Calculated properties

[r2SCAN + Landauer transport] Mg-doped Σ7 (321)[-111] symmetric tilt grain boundary of bcc Mo, on Mo sites, solute coverage 5.38 atoms/nm² (remark: this method missed its lab check on pure metals' clean boundaries; the solute changed the boundary's structure; may not be converged): solute-induced increase in specific grain boundary resistance = 0.291 fΩ m², area-normalized resistance = 1.06 fΩ m², 1 − T̄ (T̄ = mean electron transmission probability) = 55.8 %, area-normalized Landauer conductance = 0.5270 ×10¹⁵ S/m²
[LAK + Landauer transport] Ni at the Σ7 (111) twist grain boundary of fcc Cu, on Cu sites, solute coverage 0.86 atoms/nm² (remark: the same calculation in r2SCAN missed its lab check on pure metals' clean boundaries; the solute hardly binds there; the solute's site lies off the boundary plane; the solute changed the boundary's structure; may not be converged): solute-induced increase in specific grain boundary resistance = 0.011 fΩ m², area-normalized resistance = 0.116 fΩ m², 1 − T̄ (T̄ = mean electron transmission probability) = 11.5 %, area-normalized Landauer conductance = 0.9880 ×10¹⁵ S/m²
[r2SCAN + Landauer transport] Ag substituting for Si at the (011) twin boundary in MnP-type NiSi, 1.51 solute atoms per nm² (remark: this method missed its lab check on pure metals' clean boundaries; the solute hardly binds there; the solute's site lies off the boundary plane; may not be converged): solute-induced increase in specific grain boundary resistance = 0.55 fΩ m², area-normalized resistance = 2.39 fΩ m², 1 − T̄ (T̄ = mean electron transmission probability) = 57.3 %, area-normalized Landauer conductance = 0.2400 ×10¹⁵ S/m²
[LAK + Landauer transport] H solutes at the coherent Σ3 (112) twin, tilt axis [1-10], in bcc W, at interstitial sites, 8.13 atoms nm⁻² of solute (remark: the same calculation in r2SCAN missed its lab check on pure metals' clean boundaries; may not be converged): solute-induced increase in specific grain boundary resistance = 0.030 fΩ m², area-normalized resistance = 1.13 fΩ m², 1 − T̄ (T̄ = mean electron transmission probability) = 45.3 %, area-normalized Landauer conductance = 0.4001 ×10¹⁵ S/m²
[LAK + Landauer transport] fcc Ir Σ3(111)[1-10] symmetric tilt GB (coherent twin) with H solute, at interstitial sites, 5.21 atoms nm⁻² of solute (remark: the same calculation in r2SCAN missed its lab check on pure metals' clean boundaries; the solute hardly binds there; the solute's site lies off the boundary plane; may not be converged): solute-induced increase in specific grain boundary resistance = 0.0322 fΩ m², area-normalized resistance = 0.132 fΩ m², 1 − T̄ (T̄ = mean electron transmission probability) = 19.7 %, area-normalized Landauer conductance = 1.493 ×10¹⁵ S/m²
[LAK + Landauer transport] Cu substituting for Ru at the Σ7 (321)[-111] symmetric tilt grain boundary in CsCl-type RuAl, 1.0 solute atoms per nm² (remark: the same calculation in r2SCAN missed its lab check on pure metals' clean boundaries; may not be converged): solute-induced increase in specific grain boundary resistance = -0.18 fΩ m², area-normalized resistance = 1.00 fΩ m², 1 − T̄ (T̄ = mean electron transmission probability) = 57.8 %, area-normalized Landauer conductance = 0.5760 ×10¹⁵ S/m²
[r2SCAN + Landauer transport] Ru at the Σ9 (221)[1-10] symmetric tilt boundary in face-centred cubic Rh, on Rh sites, solute coverage 2.31 atoms/nm² (remark: this method missed its lab check on pure metals' clean boundaries; may not be converged): solute-induced increase in specific grain boundary resistance = 0.035 fΩ m², area-normalized resistance = 0.440 fΩ m², 1 − T̄ (T̄ = mean electron transmission probability) = 49.8 %, area-normalized Landauer conductance = 1.133 ×10¹⁵ S/m²
[r2SCAN + Landauer transport] Σ3 (111)[1-10] symmetric tilt grain boundary of CsCl-structured NiAl with substitutional Ru on Al sites, GB solute coverage = 3.52 atoms nm⁻² (remark: this method missed its lab check on pure metals' clean boundaries; may not be converged): solute-induced increase in specific grain boundary resistance = 0.196 fΩ m², area-normalized resistance = 0.895 fΩ m², 1 − T̄ (T̄ = mean electron transmission probability) = 49.2 %, area-normalized Landauer conductance = 0.5490 ×10¹⁵ S/m²